Calculations on a dangling bond on an As atom bonded to two Ga and one As, near the interface of Al2O3 deposited on the As-terminated GaAs(001) surface (1.2 Å into the GaAs from interface 1, the upper As-terminated (001) face of GaAs against Al2O3, total charge 0, reaction: among the atoms of As• + HCl, a step that breaks Cl-H and forms As-H) with RPBE (remark: one path at one site in one model; a more direct path may be much lower; not checked against measurements) yield an energy of the transition state relative to the neutral passivated site alone and a free H atom of -1.15 eV.